At the DFT-PBE level, a neutral vacancy on the sulfur sublattice in hexagonal MoS2Se2Ta (P-6m2) (24-atom cell, μi = μi(pure element)) (remark: doubtful: it includes the strain energy of another functional's geometry) shows an E_f of 2.70 eV.

According to DFT-r2SCAN, a (010)-oriented monoclinic AlN2OTa surface (Cc) (9.2 Å slab) (remark: doubtful: it includes the strain energy of another functional's geometry) has a surface formation energy of 1.72 J m⁻².

According to SevenNet-l3i5 (machine-learned potential), a sheet of Mo2Se3S (remark: doubtful: the cell and its end members may not have kept one structure) has a mixing enthalpy ΔH_mix with respect to MoS2 and MoSe2 in the same 2D structure of 8.648 meV per atom.

According to DFT-PBE, monoclinic AsAuCu2S3Se (Cm) has a calculated bandgap energy of 0.00 eV.

According to DFT-PBEsol, neutral antisite silicon on the carbon sublattice in tetragonal SiC (silicon carbide) (I4/mmm) (+2% biaxial (001) strain, 32-atom supercell, Si-rich conditions) (remark: doubtful) has an E_f of 5.17 eV.

At the PBE+D3(BJ) level, a sheet of WS3 (P4/ncc) (2 layers) shows a VBM depth below vacuum of 5.84 eV.

According to SevenNet-0 (machine-learned potential), monoclinic La2O8SbTa (Cm) (remark: doubtful: the cell and its end members may not have kept one structure) has an energy relative to the composition-weighted average of LaTaO4 and LaSbO4 in their Cmc21 forms of -4.169 meV per atom.

According to rev-vdW-DF2, a substitutional germanium dopant in rhombohedral antimony (R-3m) (substituted fraction x = 1/32) (remark: doubtful: it includes the strain energy of another functional's geometry) has a ΔE_sub of 0.22 eV.

At the DFT-PBEsol level, the (101) surface of ThCr2Si2-type BaRh2As2 (I4/mmm) (11.5 Å film) shows an average DOS within approximately ±0.2 eV of the Fermi level of 0.518 states/eV per atom.

According to DFT (LDA), a neutral vacancy on the nitrogen sublattice (next to 5 Sc and 1 Y) in monoclinic N6Sc5Y (C2/m) (36-atom cell, μi = μi(pure element)) has an E_f of 3.75 eV.

At the SevenNet-0 (machine-learned potential) level, rhombohedral GaO6Sc3 (R3) shows an E_f of -3.12 eV atom⁻¹.

According to PBE+D3(BJ), rhombohedral AlGaO3 (R3c) has a mean atomic volume of 9.3 A^3/atom.

According to PW91, the (100) surface of tetragonal Li3PS4 (lithium orthothiophosphate) (I-42m) (5.5 Å slab) (remark: doubtful: it includes the strain energy of another functional's geometry) has a surface formation energy of 0.51 J m⁻².

According to DFT-PBE, a (010)-oriented orthorhombic ordered Hf0.5Ti0.5Si2 surface (Amm2) (5.4 Å slab) has a surface formation energy of 2.01 J m⁻².

According to DFT-PBEsol, a neutral vacancy on the calcium sublattice (4-fold site) in monoclinic AuCa2N (P2_1/m) (cell size N_atoms = 32) has a mean radial shift ⟨Δr⟩ of the defect's first neighbours (negative if inward) of 0.208 Å and a largest displacement magnitude among host-lattice atoms of 0.307 Å.

At the RPBE level, cubic Al2CoIr (Fm-3m) shows an average DOS within approximately ±0.2 eV of the Fermi level of 0.393 states/eV per atom and an average Fermi velocity of 3.433 10⁵ m/s.